First-principles data

| Compound | Symmetry | Case | Method | Remark | Result |
|---|---|---|---|---|---|
| NaMgIrH6 | F-43m | - | PET-MAD corrected by r2SCAN, by classical dynamics | an upper limit | log₁₀ D*(H) (value or upper bound, 600 K, 2% H vacancies, MD with a DFT-corrected MLIP) -8.10 cm²/s; log H-ion conductivity (or upper bound) at 600 K with 2% H vacancies -2.77 log₁₀ of S/cm |
| Na3BaH5 (sodium barium hydride) | No. 63 | element: H, temperature: 600, vacancies: 2 | PET-MAD corrected by r2SCAN, by classical dynamics | - | log₁₀ D*(H) (value or upper bound, 600 K, 2% H vacancies, MD with a DFT-corrected MLIP) -6.32 cm²/s; log H-ion conductivity (or upper bound) at 600 K with 2% H vacancies -1.29 log₁₀ of S/cm; activation energy for H diffusion with 2% H vacancies from MD with a DFT-corrected potential 0.49 eV |
| Na3NiH5 (sodium nickel hydride) | No. 63 | - | PET-MAD corrected by r2SCAN, by classical dynamics | an upper limit | log₁₀ D*(H) (value or upper bound, 600 K, 2% H vacancies, MD with a DFT-corrected MLIP) -7.97 cm²/s; log H-ion conductivity (or upper bound) at 600 K with 2% H vacancies -2.82 log₁₀ of S/cm |
| Sr2La3H13 (strontium lanthanum hydride) | No. 5 | element: H, temperature: 600, vacancies: 2 | PET-MAD corrected by r2SCAN, by classical dynamics | - | log₁₀ D*(H) (value or upper bound, 600 K, 2% H vacancies, MD with a DFT-corrected MLIP) -5.14 cm²/s; log H-ion conductivity (or upper bound) at 600 K with 2% H vacancies 0.32 log₁₀ of S/cm; activation energy for H diffusion with 2% H vacancies from MD with a DFT-corrected potential 0.26 eV |
| Na3AlH6 | P21/c | - | PET-MAD corrected by r2SCAN, by classical dynamics | an upper limit | log₁₀ D*(H) (value or upper bound, 600 K, 2% H vacancies, MD with a DFT-corrected MLIP) -6.27 cm²/s; log H-ion conductivity (or upper bound) at 600 K with 2% H vacancies -1.06 log₁₀ of S/cm |
| LaFeH7 (lanthanum iron hydride) | No. 160 | element: H, temperature: 600, vacancies: 2 | PET-MAD corrected by r2SCAN, by classical dynamics | an upper limit | log₁₀ D*(H) (value or upper bound, 600 K, 2% H vacancies, MD with a DFT-corrected MLIP) -7.55 cm²/s; log H-ion conductivity (or upper bound) at 600 K with 2% H vacancies -2.09 log₁₀ of S/cm |